DFT results

Task: estimate the HSE06 ΔSCF on r2SCAN+rVV10 geometries result for a surface Ge atom (bonded to H and 3 Ge; 2.8 Å below the adsorbate-free surface's top heavy atom) beside reacted F2 (split into 2 × F (on Si)) on dimerized (100) face of Si0.5Ge0.5, each dimer carrying OH on its silicon atom and H on its germanium atom, with the OH groups zigzagging from side to side along the row (surface coverage 0.82 nm⁻²) (remark: one random arrangement of the alloy; a 3p hole stands in for the 3d one; other products may be lower).
Answer: Ge 3d5/2 core-level binding energy (CLBE, from the surface's pre-adsorption vacuum level, aligned to one measured peak) 33.33 eV and ΔEB(Ge 3d5/2) relative to the substrate line -0.09 eV

Q: What does PBEsol ΔSCF on r2SCAN+rVV10 geometries give for a surface Ge atom (bonded to 3 Ge, and to C of the adsorbate; 1.6 Å below the adsorbate-free surface's top heavy atom) beside reacted InMe3 (split into C2H6In (on O) and CH3 (on Ge)) on Ge(100)-(2×1), with one OH and one H on each dimer, and every OH on the same side of the row (coverage 0.78 per nm²) (remark: its lab check passed, but had no case like this; a 3p hole stands in for the 3d one; other products may be lower)?
A: The Ge 3d5/2 core-level binding energy (CLBE, from the surface's pre-adsorption vacuum level, aligned to one measured peak) is 34.01 eV and the ΔEB(Ge 3d5/2) relative to the substrate line is 0.14 eV.